First-principles data

dried amorphous SiO2, with strained, exposed Si and 1.4 free OH per nm², C atom (bonded to 3 H and N; one of 2 alike) of intact adsorbed HNMe2, coverage 0.69 per nm² by PBEsol ΔSCF on r2SCAN+rVV10 geometries (remark: its lab check passed, but had no case like this; one small patch, and a learned potential made the glass; the surface is metastable, as it has a lower form) => EB(C 1s) (adsorbate-free surface E_vac = 0, calibrated to one experimental line) 292.47 eV
gas-phase dissociative ionization e⁻ + GaMe3(PH3) → GaMe2(PH3) + CH3⁺ + 2 e⁻ by PBE0-D3(BJ)//ωB97X-D3(BJ) (remark: not checked against measurements) => thermochemical threshold Eth(0 K) 13.09 eV
InGaZnO4 quenched into the amorphous state at 270 K ps⁻¹, O atom (bonded to 2 In and 1 Ga; 3.53 Å from the defect) at interstitial H (charge +1; as a hydroxyl; nearest metals Ga at 2.3 Å, In at 2.5 Å, Ga at 2.5 Å, Zn at 2.6 Å and Ga at 2.7 Å) by LAK on r2SCAN geometries (remark: such values missed their lab check; a learned potential made the glass) => ¹⁷O NMR quadrupolar coupling parameter C_Q 5.30 MHz
monoclinic (P21/c) Hf0.5Zr0.5O2 with Ta on 3.12% of the cation sites and N on 1.56% of the anion sites, stress-free, one quasi-random Zr16Hf15TaO63N cell by r2SCAN (remark: not checked against measurements) => pseudocubic lattice parameter, shortest axis 5.131 Å, second-longest pseudocubic lattice parameter 5.196 Å, longest pseudocubic lattice parameter 5.315 Å
Al(N(CH3)2)(CH3)(ads) on Al3Sc(111) terminated by a mixed Al/Sc layer by optB88-vdW//rev-vdW-DF2 (remark: the same calculation in rev-vdW-DF2 missed its lab check) => formation energy relative to Al(s), CH4(g), NH3(g) and H2(g) 0.57 eV
Ca-substituted perovskite SrTiO3 (4 Ca on Sr sites per 8 formula units), single SQS, (001) film under 0% biaxial strain, space group Pm, pseudocubic axes a ≤ b by r2SCAN+rVV10 (remark: not checked against measurements; the perovskite cell's tilts and polarity may come from its cation order; for one orientation of the dopants) => average cation–anion–cation bond angle between linked octahedra 161.3 degrees
AlCl_ads on ruthenium (0001) by r2SCAN+rVV10//rev-vdW-DF2 (remark: the same calculation in rev-vdW-DF2 missed its lab check) => adsorption energy E_ads (negative = bound) -3.57 eV, reaction energy of formation from solid aluminum, gaseous HCl and gaseous H2 -2.80 eV
Co in place of Zn at the 180° domain wall on (21-30) in wurtzite ZnO, an IDB* with a kink every 2½ cells, whose step moves those kinks, charge 0, one defect per 89 Å² of wall by PBEsol on r2SCAN+rVV10 geometries (remark: not checked against measurements; one structure has almost no gap) => activation energy for the domain wall to step through the defect (easier direction) 0.530 eV, activation energy for the domain wall to step through the defect (harder direction) 0.532 eV, maximum cumulative energy rise as the domain wall passes the defect, easier direction 0.530 eV, highest overall energy barrier for domain-wall motion past the defect in the harder direction 0.532 eV
reactant complex of the gas-phase abstraction Al(CH3CH(CH3)O)(CH3)2 + CH3 → Al(CH3CH(CH2)O)(CH3)2 + CH4, in the doublet electronic state by ωB97M-V//ωB97X-D3(BJ) (remark: not checked against measurements) => enthalpy relative to the separated reactants at 298 K -22.8 kJ mol⁻¹
Pb interstitial in a-InGaZnO4, charge state +3, averaged over the lowest-energy site in each cell by r2SCAN (remark: a learned potential made the glass) => Bader charge of Pb 1.76 e, total spin magnetic moment 1 Bohr magnetons
atomic C adlayer on Co/Si-terminated CoSi2(110), simulation cell of 1.21 nm² in the surface plane by optB88-vdW//rev-vdW-DF2 (remark: not checked against measurements; the surface itself rearranges; may be far too high, as forms that rebuild the surface were set aside) => average formation energy per adsorbate at a coverage of 7.4 nm⁻², relative to gas-phase CH4 and H2 2.46 eV, average formation energy per adsorbate at a coverage of 8.2 nm⁻², relative to gas-phase CH4 and H2 2.48 eV
scission of surface-bound Al(CH3)I into surface-bound AlI and CH3 on Mo(110) by r2SCAN+rVV10//rev-vdW-DF2 (remark: this method puts whole depositions too far uphill; an adsorbate has partly split; a pose with a barely broken bond is lower) => reaction energy with each species adsorbed separately 0.08 eV
a-In–Ga–Zn–O with cation ratio In:Ga:Zn = 3:1:2, Zn atom (bonded to 4 O; 3.22 Å from the defect) at an O vacancy holding two H (charge +2; as one H on metal and a hydroxyl; the missing O was bonded to 2 In and 1 Ga; nearest metals Ga at 1.8 Å, In at 2.2 Å, In at 2.4 Å, Ga at 3.4 Å and Zn at 3.5 Å) by r2SCAN (remark: such values missed their lab check; a learned potential made the glass) => nuclear quadrupole coupling constant C_Q of ⁶⁷Zn 23.3 MHz, asymmetry parameter of the nuclear quadrupole interaction 0.72
TiO2 in the rutile structure, (100) film at +0.5% biaxial strain, space group Pnnm by HSE06 on r2SCAN+rVV10 geometries (remark: not checked against measurements) => calculated E_gap 3.40 eV
non-polar Pbcn phase of HfO2 with 6.25% of the cations replaced by Te, fully relaxed Hf30Te2O64 supercell, one special quasi-random structure by HSE06 on r2SCAN+rVV10 geometries (remark: not checked against measurements) => calculated E_gap (counting any defect levels) 4.64 eV
dimer-reconstructed Si(100)-(2×1) surface with each dimer atom capped by one H, etch step (*Si)2(*SiH)SiH + HF(g) + NH3(g) → (*Si)2(*SiH)SiF + H2(g) + NH3(g) (HF replacing H, with NH3 as the proton's relay), lateral cell area of 1.18 nm² by r2SCAN+rVV10 (remark: this method missed its lab check on barriers; a barrierless path may exist; a higher saddle may lie on the way; the saddle covers only a later part of the step; the saddle covers only part of the step) => Ea,rev (from the adsorbed products) 0.96 eV